DFT results

Task: estimate the r²SCAN result for O at the asymmetric 35.4° grain boundary (1 -4 1)/(-11 -4 5) (Σ27) in bcc Mo (lowest arrangement found, 1.58 solute atoms per nm²) (remark: the solute changed the boundary's structure).
Answer: shortest O-Mo contact 2.03 Å, average net Bader charge per O solute atom -1.19 e and mean Voronoi cell volume of solute O 12.2 Å³